Calculated properties

We ran HSE06-D3(BJ)//r2SCAN+rVV10 on the etch step (*C)2(*CH)CH + HF(g) → (*C)2CHF + *CH2 (HF breaking the C-C dimer bond) on dimer-reconstructed diamond(100)-(2×1) capped with one H per dimer atom (lateral cell size: 1.01 nm²) (remark: r2SCAN+rVV10 missed its lab check on barriers) and found that its Ea (from the adsorbed state) is 3.00 eV, its ETS (relative to separated reactants) is 2.87 eV and its back-reaction barrier is 1.34 eV. When Mo on Al's site near the interface of amorphous Al2O3 on monolayer MoS2 (2.0 Å into the amorphous Al2O3 from interface 1, at a site bonded to 4 O) is calculated with TASK (remark: one site in one model; includes a wider rearrangement of the stack; the defect moves or rebonds away from this site; not converged with the cell's size; an unsure charge correction; the same calculation in HSE06 missed its lab check), the effective correlation energy U for defect charge q = +2 is 1.56 eV. When one Zn adatom at the triangular-microfaceted B step of the Rh(111) surface is calculated with transition-state theory on PBEsol (remark: the same calculation in r2SCAN+rVV10 missed its lab check on barriers), the per-path rate constant for adatom hopping on the terrace at 25 °C is 2.4e+10 s⁻¹ and the per-path rate constant for adatom hopping on the terrace at 100 °C is 5.8e+10 s⁻¹. We ran LAK on r2SCAN geometries on a Ga atom (with a share of the trapped electrons; neighbours O at 1.89, 1.92 and 2.00 Å; nearest metal In at 2.75 Å; 1.61 Å from the defect) at an O vacancy with one H 2.3 Å away (charge -1; as H on metal; the missing O was bonded to 1 In, 2 Ga and 1 Zn; the metals nearest to the vacant site are Ga at 1.6 Å, In at 1.7 Å, Ga at 2.5 Å, Zn at 2.6 Å and In at 3.7 Å) in a-In–Ga–Zn–O with cation ratio In:Ga:Zn = 1:2:1 (remark: such values missed their lab check; a learned potential made the glass; metals trap two of the electrons, and in HSE06 such forms are almost never as stable as charge +1) and found that its quadrupole interaction constant C_Q of the ⁷¹Ga nucleus is -24.6 MHz and its asymmetry parameter of the nuclear quadrupole interaction is 0.80. We ran LAK ΔSCF on r2SCAN geometries on an O atom (of a hydroxyl; neighbours Zn at 2.03 Å (which has 4 O), In at 2.08 Å (5 O); H at 0.973 Å; 0.97 Å from the defect) at an O vacancy holding two H (charge +2; as one H on metal and a hydroxyl; the missing O was bonded to 2 In and 1 Zn; nearest metals In at 1.8 Å, Zn at 2.5 Å, Zn at 2.7 Å, In at 2.8 Å and Zn at 3.2 Å) in a-In–Ga–Zn–O with cation ratio In:Ga:Zn = 2:1:2 (remark: a learned potential made the glass; the structure isn't a minimum in HSE06; includes a lasting rearrangement of the glass; without the cell's charged background, about 0.2 eV higher per unit of positive charge) and found that its EB(O 1s) − ⟨EB(O 1s, defect-free film)⟩ is 1.59 eV. When Be on Si's site next to Ti on Si's site in 4H-SiC in P63mc (on the hexagonal site of Si and the quasi-cubic site of Si, net spin 2 μB at charge 0 and 1 μB at charge -1) is calculated with DD-r2SCAN + one-dimensional multiphonon theory with HSE06 coupling (remark: the spin is unsure; the carrier changes its orbital on the way; from an extrapolated curve; near or past the s-wave limit, so it only shows fast capture; such values missed their lab check badly, and real capture can be far faster), the σp (direct multiphonon, 300 K, q = -1) is 3.2e-13 cm². When cubic NbN (niobium nitride) in #225 (compressive loading in the [110] direction, uniaxial stress state) is calculated with r2SCAN (remark: in r2SCAN the structure is unstable, or nearly so, even before it's strained), the transverse strain perpendicular to the loading direction and to [001] at 0.8% compressive strain is 0.6 %, the transverse strain perpendicular to the loading direction and to [001] at 2% compressive strain is 1.4 %, the transverse strain perpendicular to the loading direction and to [001] at 4% compressive strain is 2.9 %, the transverse strain perpendicular to the loading direction and to [001] at 5% compressive strain is 3.8 %, the transverse strain perpendicular to the loading direction and to [001] at 6% compressive strain is 4.9 % and the transverse strain perpendicular to the loading direction and to [001] at 6.5% compressive strain is 5.5 %. When an O atom (bonded to 2 In and 1 Ga at 1.84 to 2.18 Å) in amorphous In-Ga mixed oxide with a molar In-to-Ga ratio of 1:5 (defect-free quenched configuration #4) is calculated with HSE06 on r2SCAN geometries (remark: such values missed their lab check; a learned potential made the glass), the electric quadrupole coupling constant C_Q of the O-17 nucleus is 6.01 MHz. When a C atom (in C6H14NSi; bonded to 2 H and 2 C; one of 2 alike) of the adsorbed product of the step O-H* + SiMe3(NC4H8) → O-SiMe2(NC4H8)* + CH4 on OH-terminated amorphous SiO2 (4.1 OH nm⁻²) (adsorbed at a surface density of 0.69 × 10¹⁴ per cm²) is calculated with r2SCAN ΔSCF on r2SCAN+rVV10 geometries (remark: not checked against measurements; one small patch, and a learned potential made the glass; the surface is metastable, as it has a lower form; the product may have lower forms), the core-level C 1s binding-energy shift (relative to C bonded to 2 H and 2 C in gaseous SiMe3(NC4H8)) is -0.09 eV. We ran r2SCAN on an O atom (bonded to 2 In and 2 Zn; 3.39 Å from the defect) at an O vacancy with one H 3.7 Å away (charge -1; as H on metal; the missing O was bonded to 4 Zn; the metals nearest to the vacant site are Zn at 1.3 Å, Zn at 1.7 Å, Zn at 1.7 Å, Zn at 2.8 Å and In at 3.3 Å) in amorphous In-Zn oxide (In:Zn = 1:3) (remark: such values missed their lab check; a learned potential made the glass; it may ionize in a larger cell; metals trap two of the electrons, and in HSE06 such forms are almost never as stable as charge +1; includes a lasting rearrangement of the glass) and found that its electric quadrupole coupling constant C_Q of the O-17 nucleus is -1.38 MHz and its asymmetry parameter of the nuclear quadrupole interaction is 0.59. When Si3H8* + Br* → SiH3SiH2SiH2* + HBr* on the Si-terminated HfSi(210) surface (b < c < a) is calculated with optB88-vdW//rev-vdW-DF2 (remark: the same calculation in rev-vdW-DF2 missed its lab check; an adsorbate has partly split; close to its periodic image, so may depend on the cell's size; a much lower path may exist; the path's real top is probably higher; only an estimate, as no saddle converged), the activation barrier from reactants adsorbed at infinite separation is 2.57 eV. We ran HSE06 on a dangling O bond (one Ge back-bond) in the near-interface region of GeO2 on Ge(110) (distance from interface 1 into the amorphous GeO2: 1.6 Å) (remark: one site in one model; one charge is only metastable; the defect moves or rebonds away from this site; a nearby site is lower; a lower state of another sort isn't counted; its rebonding leaves an atom further out short of a bond; this method missed its lab check; includes rebonding) and found that its ΔQ (+1/0) is 24.9 amu^½ Å.